First-principles data

Calculations on S trapped at a vacancy of Al in AlIr [#221] (S next to 6 Ir and 2 Al) with r2SCAN (remark: the real crystal is probably full of vacancies, unlike this ideal one) yield a S LVM energy (lowest of 3 modes, fixed host) of 20 meV, an energy quantum of the second-highest of the three localised sulfur vibrations with the host held fixed of 34 meV and an energy of the highest of the three local vibrational modes of S in a frozen host lattice of 45 meV.

Calculations on S trapped at a vacancy of Al in CoAl (cobalt aluminide) [#221] (S next to 8 Co and 6 Al) with r2SCAN (remark: run without spin, though r2SCAN would give the crystal moments) yield a S LVM energy (lowest of 3 modes, fixed host) of 25 meV, an energy quantum of the second-highest of the three localised sulfur vibrations with the host held fixed of 25 meV and an energy of the highest of the three local vibrational modes of S in a frozen host lattice of 25 meV.